crystal & theory & remark & E(singlet) − E(triplet) [kJ/mol] \\
\hline
gaseous Co(cyclo[C(CH2CH2)CHCHCHCH])(EtCp) & PBE0-D3(BJ)//ωB97X-D3(BJ) & a species has a lower, rearranged form & 16.5 \\